First-principles data

| crystal | space group | theory | result |
|---|---|---|---|
| Hg₅TeS₄ | P3m1, no. 156 | r²SCAN+rVV10 | atomic volume 27 Å³/atom |
| KCu₂TaSe₄ | Ama2, no. 40 | HSE06 with spin-orbit coupling | calculated E_g 2.5 eV |